DFT results

Formula  Symmetry  Case  Method  Remark  Hf-177 isotropic HFCC [MHz]  Axial hyperfine constant b of hafnium-177 with A∥ = a + 2b [MHz]
monoclinic HfO2  P21/c, #14  Cu-for-Hf substitution, charge -1, spin 1, about C1 symmetry, nucleus: Hf with 7 O at 2.04 to 2.24 Å, 3.08 Å from the atom with the most spin  PBEsol on HSE06 geometries  hardly checked against measurements for such a metal; the ground state is unsure; the isotropic part lacks core polarization  -4.33  0.28